Calculated properties

The reaction [CH3O3S]* + MoCl5 → Cl* + [CH3O3S]MoCl4* at a full inhibitor layer of methanesulfonic acid (bound by MeSO3H → CH3SO3* + ½ H2; 5.6 per nm²) on pristine TiN(100) (1.78 nm² supercell, gas pressure 10 Pa) was studied in transition-state theory on rev-vdW-DF2//r2SCAN+rVV10 (remark: not checked against measurements; from a constrained structure, not a true saddle; the adsorbed precursor is ionized, so this holds only at about one per cell; with estimated vibrations), where its Arrhenius activation energy for reaction from the adsorbed state (400 °C) equals 4.67 eV and its log10 of the surface reaction rate constant relative to the adsorbed state, k in s⁻¹, T = 400 °C equals -24.2.
Within transition-state theory on HSE06-D3(BJ)//r2SCAN+rVV10, the reaction O-H* + Ru(dmpd)2 → O-Ru(dmpd)* + Hdmpd (Ru(dmpd)2 = bis(2,4-dimethylpentadienyl)ruthenium) on amorphous Al2O3 film surface with an areal OH density of 7.2/nm² (2.22 nm² supercell, gas pressure 10 Pa) (remark: r2SCAN+rVV10 missed its lab check on sticking probabilities; a lower path may exist; one patch of a glass that a learned potential made; the saddle may be that of another motion; the slab has a lower form) is found to have an Arrhenius activation energy for reaction from the adsorbed state (250 °C) of 1.44 eV, a log10 of the surface reaction rate constant relative to the adsorbed state, k in s⁻¹, T = 250 °C of -1.9, a base-10 logarithm of the reverse rate coefficient in s⁻¹ at 250 °C of 8.7 and a log10 of the reactive sticking probability at 250 °C of -8.5.
Within transition-state theory on ωB97M-V//r2SCAN+rVV10, the reaction C5H9O2* + H2O → tBuCOOH + OH* at a full inhibitor layer of pivalic acid (bound by tBuCOOH + OH* → C5H9O2* + H2O; 3.3 per nm²) on amorphous HfO2 film surface with an areal OH density of 6.7/nm² (1.19 nm² supercell, gas pressure 10 Pa) (remark: r2SCAN+rVV10 missed its lab check on layers' densities and losses; a higher saddle may lie on the way; includes a rearrangement of the surface; one patch of a glass that a learned potential made) is found to have an Arrhenius activation energy for reaction from the adsorbed state (250 °C) of 1.22 eV and a log10 of the surface reaction rate constant relative to the adsorbed state, k in s⁻¹, T = 250 °C of 0.8.
The reaction O-H* + HfCl4 → O-HfCl3* + HCl at a full inhibitor layer of (tert-butyl)(dimethylamino)dimethylsilane (bound by SiMe2(tBu)(NMe2) + H* → SiC6H15* + C2H7N; 2.1 per nm²), less one molecule per cell, on amorphous SiO2 film surface with an areal OH density of 4.1/nm² (1.45 nm² supercell, gas pressure 10 Pa) was studied in transition-state theory on HSE06-D3(BJ)//r2SCAN+rVV10 (remark: not checked against measurements; one patch of a glass that a learned potential made; the slab has a lower form; with estimated vibrations), where its Arrhenius activation energy for reaction from the adsorbed state (250 °C) equals 0.58 eV, its log10 of the surface reaction rate constant relative to the adsorbed state, k in s⁻¹, T = 250 °C equals 7.5, its base-10 logarithm of the reverse rate coefficient in s⁻¹ at 250 °C equals 11.4 and its log10 of the reactive sticking probability at 250 °C equals 0.0.
Within transition-state theory on r2SCAN+rVV10, the reaction Ru(EtCp)2 → C14H17Ru* + H* (by C-H scission; Ru(EtCp)2 = bis(ethylcyclopentadienyl)ruthenium) at a full inhibitor layer of (dimethylamino)trimethylsilane (bound by SiMe3(NMe2) → SiC5H14N* + ½ H2; 1.9 per nm²) on Ir(111) (clean surface) (1.59 nm² supercell, gas pressure 10 Pa) (remark: not checked against measurements; with estimated vibrations) is found to have an Arrhenius activation energy for reaction from the adsorbed state (250 °C) of 1.24 eV, a lg(A/s⁻¹) for the forward reaction of the adsorbed reactant, T = 250 °C of 12.1, a log10 of the surface reaction rate constant relative to the adsorbed state, k in s⁻¹, T = 250 °C of 0.1, a base-10 logarithm of the reverse rate coefficient in s⁻¹ at 250 °C of 6.5 and a log10 of the reactive sticking probability at 250 °C of -10.6.
The reaction Si(OH)(OtBu)3 → C12H27O4Si* + H* (by O-H scission; Si(OH)(OtBu)3 = tris(tert-butoxy)(hydroxy)silane) at a full inhibitor layer of butanethiol (bound by BuSH → C4H9S* + ½ H2; 6.1 per nm²) on Cu(111) (clean surface) (1.48 nm² supercell, gas pressure 10 Pa) was studied in transition-state theory on r2SCAN+rVV10 (remark: not checked against measurements; a structure isn't fully relaxed; a surface atom is drawn up, over an unknown barrier; an inhibitor lifts off the surface, over an unknown barrier; from a constrained structure, not a true saddle; includes a rearrangement of the surface; with estimated vibrations), where its Arrhenius activation energy for reaction from the adsorbed state (250 °C) equals 4.72 eV, its lg(A/s⁻¹) for the forward reaction of the adsorbed reactant, T = 250 °C equals 14.1, its log10 of the surface reaction rate constant relative to the adsorbed state, k in s⁻¹, T = 250 °C equals -31.4 and its log10 of the reactive sticking probability at 250 °C equals -46.6.
Within transition-state theory on ωB97M-V//r2SCAN+rVV10, the reaction MoOCl3* + H2 → MoHOCl2* + HCl on hydroxylated m-ZrO2(-111) surface (bridging OH density 4.5 nm⁻²) with the adsorbed O-MoOCl3* formed by O-H* + MoOCl4 → O-MoOCl3* + HCl (1.33 nm² supercell, gas pressure 10 Pa) (remark: not checked against measurements) is found to have an Arrhenius activation energy for reaction from the adsorbed state (250 °C) of 1.36 eV, a log10 of the surface reaction rate constant relative to the adsorbed state, k in s⁻¹, T = 250 °C of -1.5, a base-10 logarithm of the reverse rate coefficient in s⁻¹ at 250 °C of 7.8 and a log10 of the reactive sticking probability at 250 °C of -14.5.
Within transition-state theory on optB88-vdW//r2SCAN+rVV10, the reaction Cl* + RuO4 → RuO4Cl* (bound by one of its O in the place of that Cl) on β-Si3N4(0001) slab with surface densities of 6.0 nm⁻² for Cl and 6.0 nm⁻² for NH (1.50 nm² supercell, gas pressure 10 Pa) (remark: r2SCAN+rVV10 missed its lab check on sticking probabilities; a lower path may exist) is found to have an Arrhenius activation energy for reaction from the adsorbed state (250 °C) of 1.70 eV, a log10 of the surface reaction rate constant relative to the adsorbed state, k in s⁻¹, T = 250 °C of -4.9, a base-10 logarithm of the reverse rate coefficient in s⁻¹ at 250 °C of -0.4 and a lg(r_f / s⁻¹) per site, reverse reaction excluded, T = 250 °C of -13.6.
The reaction MoO2Br2 → MoO2Br* + Br* at a full inhibitor layer of (dimethylamino)trimethylsilane (bound by SiMe3(NMe2) → SiC5H14N* + ½ H2; 2.0 per nm²) on W(110) (clean surface) (1.48 nm² supercell, gas pressure 10 Pa) was studied in transition-state theory on rev-vdW-DF2//r2SCAN+rVV10 (remark: not checked against measurements; a higher saddle may lie on the way; with estimated vibrations), where its Arrhenius activation energy for reaction from the adsorbed state (400 °C) equals 0.44 eV, its log10 of the surface reaction rate constant relative to the adsorbed state, k in s⁻¹, T = 400 °C equals 9.9, its base-10 logarithm of the reverse rate coefficient in s⁻¹ at 400 °C equals 11.7 and its lg(r_f / s⁻¹) per site, reverse reaction excluded, T = 400 °C equals 4.1.
Within transition-state theory on optB88-vdW//r2SCAN+rVV10, the reaction Ge-H* + Si2H6 → Ge-SiH2(SiH3)* + H2 on Ge(100)-(2×1) with two H per dimer, one on each dimer atom (1.28 nm² supercell, gas pressure 10 Pa) (remark: r2SCAN+rVV10 missed its lab check on sticking probabilities; other bonds change too) is found to have an Arrhenius activation energy for reaction from the adsorbed state (250 °C) of 1.54 eV, a log10 of the surface reaction rate constant relative to the adsorbed state, k in s⁻¹, T = 250 °C of -1.6, a base-10 logarithm of the reverse rate coefficient in s⁻¹ at 250 °C of -5.6 and a log10 of the reactive sticking probability at 250 °C of -13.8.
Within transition-state theory on rev-vdW-DF2//r2SCAN+rVV10, the reaction SiH(NMe2)3 → Si(NMe2)3* + H* (SiH(NMe2)3 = tris(dimethylamino)silane) at a full inhibitor layer of butanethiol (bound by BuSH → C4H9S* + ½ H2; 5.7 per nm²) on Ru(0001) (clean surface) (1.57 nm² supercell, gas pressure 10 Pa) (remark: not checked against measurements; from a constrained structure, not a true saddle; the inhibitors move aside, over an unknown barrier; with estimated vibrations) is found to have an Arrhenius activation energy for reaction from the adsorbed state (250 °C) of 6.12 eV, a log10 of the surface reaction rate constant relative to the adsorbed state, k in s⁻¹, T = 250 °C of -48.6 and a log10 of the reactive sticking probability at 250 °C of -63.6.
Within transition-state theory on optB88-vdW//r2SCAN+rVV10, the reaction [C6H5N]H* + Al(iBu)3 → [C6H5N]Al(iBu)2* + isobutane (Al(iBu)3 = triisobutylaluminium) at a full inhibitor layer of aniline (bound by aniline → C6H6N* + ½ H2; 2.6 per nm²) on bare Mo(110) (1.54 nm² cell, gas at 10 Pa) (remark: not checked against measurements; with estimated vibrations) is found to have an Arrhenius activation energy for reaction from the adsorbed state (250 °C) of 1.04 eV, a log10 of the surface reaction rate constant relative to the adsorbed state, k in s⁻¹, T = 250 °C of 1.9, a base-10 logarithm of the reverse rate coefficient in s⁻¹ at 250 °C of -5.1, an Arrhenius-form activation energy for release of the gaseous product from the surface at 250 °C of 0.65 eV, a lg(k_des/s⁻¹) for gaseous product desorption, T = 250 °C of 9.9 and a log10 of the reactive sticking probability at 250 °C of -5.9.